Computed values

Compound; Space group; Case; experiment; Method; Remark; Result
tetragonal SnMoTi2; P4/mmm, tetragonal; -; -; r2SCAN+rVV10; -; "average DOS within approximately ±0.2 eV of the Fermi level 0.582 states/eV per atom; ⟨vF⟩ 3.302 10⁵ m/s"
trigonal Zn2HgCdSe4; P3m1, trigonal; under +6.75% shear between [11-20] and [1-100]; -; HSE06; -; "average nearest-neighbor distance 2.534 Å; shortest bond length from Cd to its first coordination sphere 2.616 Å; d_max from Cd to its first coordination shell 2.646 Å"
orthorhombic W2CSi; Imm2, orthorhombic; -; -; r2SCAN+rVV10+SOC; -; volume 12.7 Å3/atom
cubic ordered Ba0.25Sr0.75O; Pm-3m, cubic; -; -; AM05; -; "mean clamped-ion dielectric constant 3.944; n_avg (long-wavelength limit, mean over directions) 1.986; ne − no 0.000"
rhombohedral ScLaSbTe; R3m, rhombohedral; in the unit cell of LaYSbTe; -; PBEsol; -; "ab-plane electron-phonon resistivity at 300 K 28.88 micro-ohm cm; phonon resistivity ρph parallel to c at T = 300 K 26.51 micro-ohm cm; λep 0.259; electronic mean free path ℓ at 300 K 7.548 nm"
tetragonal Li2Rb2SeTe; P4mm, tetragonal; -; -; PET-OMAD-S (machine-learned potential); -; "C44 10.32 GPa; Poisson's ratio (Hill) 0.240; polycrystalline longitudinal sound velocity 3.138 km/s; polycrystalline shear wave velocity 1.836 km/s; Debye temperature derived from elastic moduli 198.3 K"
KRbPdO2; C2/m; -; -; HSE06; -; lowest optical-branch frequency at the BZ center (negative for an imaginary mode) 69.85 cm-1
trigonal Li3H2F; P-3m1, trigonal; -; -; TASK; doubtful; reciprocal of the direction-averaged inverse hole effective mass 1.112 m0
rhombohedral LiNaRbAs; R3m, rhombohedral; -; -; HSE06; -; calculated Eg (direct) 0.486 eV
cubic In2Ge2S7; Fd-3m, cubic; -; -; vdW-DF2; -; E_form -0.18 eV/atom
tetragonal ordered Hg0.2Zn0.8Te; I-4m2, tetragonal; under +3.6% shear between [100] and [001]; -; HSE06; -; lowest optical-branch frequency at the BZ center (negative for an imaginary mode) 27.75 cm-1
ZrCoAs; F-43m; +2.4% biaxial strain in the (001) plane; -; r²SCAN; -; "lowest optical-branch frequency at the BZ center (negative for an imaginary mode) 193.5 cm-1; average lattice thermal conductivity at 300 K 17.69 W/mK; κL (⊥ c, 300 K) 16.66 W/mK; lattice thermal conductivity in the c direction at 300 K 19.73 W/mK; Tr(κL)/3 at 300 K with zero isotopic mass variance 18.29 W/mK"
hexagonal hafnium diboride; -; -; resistivity 11 μΩ cm; r²SCAN; doubtful: two programs disagree under PBEsol; phonon resistivity ρph parallel to c at T = 300 K 5.697 micro-ohm cm
Ba2SrNa; Pmmm; -; -; PBEsol; -; E_form 0.04 eV/atom
CsBeBrCl2; Cc; -1.2% uniaxial strain along [100]; -; HSE06; -; calculated band gap Eg 6.44 eV
Zr6PtSi2; P-62m; -; -; r²SCAN; -; volume 20.0 Å3/atom